Simulation summary

trigonal Sn₂S₂SeTe (space group P3m1, No. 156), As substituting for S (As_S) (site 1 of 2), 12.5% As doping | PBE+D3(BJ) | average DOS within approximately ±0.4 eV of the Fermi level 0.335 states/eV per atom
Si3GeSn2 (space group P3m1), Bi substituting for Sn (site 1 of 2), 12.5% Bi | PBEsol (remark: doubtful) | average DOS within approximately ±0.4 eV of the Fermi level 0.153 states/eV per atom
tetragonal Pd₅MgP (space group P4/mmm, No. 123), Li substituting for Mg (Li_Mg), 1 in every 4 substituted | LDA | average DOS within approximately ±0.4 eV of the Fermi level 0.383 states/eV per atom
C15 Bi₂K, neutral K antisite on the Bi site (K_Bi), supercell of 24 atoms | revPBE (remark: doubtful: the k-mesh, or the interpolation on it, may be too coarse) | average DOS within approximately ±0.4 eV of the Fermi level 0.312 states/eV per atom
cubic yttrium hexaboride (space group Pm3̄m, No. 221), neutral Y-site vacancy (V_Y), supercell of 28 atoms | LAK | average DOS within approximately ±0.4 eV of the Fermi level 0.055 states/eV per atom
B11 AuTi, Zr substituting for Ti (Zr_Ti), 1 in every 16 substituted | PBE | average DOS within approximately ±0.4 eV of the Fermi level 0.626 states/eV per atom
monoclinic Ni₂PdPtSi₄ (space group Pm, No. 6) | SCAN | average DOS within approximately ±0.4 eV of the Fermi level 0.239 states/eV per atom
rhombohedral Al₃NiCo (space group R3m, No. 160) | PBE | average DOS within approximately ±0.4 eV of the Fermi level 0.830 states/eV per atom | spin polarization near the Fermi level -37.70 % | highest spin magnetic moment among all atomic sites 1.173 μB
trigonal Pb₃C₂Ge (space group P3m1, No. 156) | PBE | average DOS within approximately ±0.4 eV of the Fermi level 0.264 states/eV per atom
rhombohedral WTiC₂ (space group R3̄m, No. 166) | PBEsol | average DOS within approximately ±0.4 eV of the Fermi level 0.328 states/eV per atom
MnTe2 (space group Pa-3), Bi substituting for Te, 12.5% Bi | revTPSS | average DOS within approximately ±0.4 eV of the Fermi level 0.561 states/eV per atom | spin polarization near the Fermi level -8.11 % | total spin magnetic moment of the cell 13.56 μB | highest spin magnetic moment among all atomic sites 3.582 μB
Sn2GeTe5Se, sheet | LDA | average DOS within approximately ±0.4 eV of the Fermi level 0.489 states/eV per atom | E_mix (reference: Sn₂GeSe₆ and Sn₂GeTe₆ sheets of the same type) 16.83 meV per atom
rhombohedral BeGeAs₂ (space group R3m, No. 160) | RPBE+D3 | average DOS within approximately ±0.4 eV of the Fermi level 0.067 states/eV per atom
tetragonal InAl₃ (space group I4/mmm, No. 139) | LDA | average DOS within approximately ±0.4 eV of the Fermi level 0.416 states/eV per atom | ΔH_mix from the I4/mmm end members In and Al 141.1 meV per atom
trigonal Ti₂ZrN₃ (space group P3̄m1, No. 164) | r2SCAN | average DOS within approximately ±0.4 eV of the Fermi level 0.380 states/eV per atom
PdCd2Al (space group Pm) | PBE | average DOS within approximately ±0.4 eV of the Fermi level 0.328 states/eV per atom